Computed values

A neutral N atom on Si's site in H-terminated 4H-SiC(11-20) (in-plane supercell area 1.07 nm²) was studied in rev-vdW-DF2//r2SCAN+rVV10 (remark: r2SCAN+rVV10 missed its lab check; the dopant has lost some of that site's bonds), where its segregation energy from the fifth atomic layer to the top atomic layer, with that site's H gone to the gas as ½ H2 (negative if favourable) equals -2.95 eV.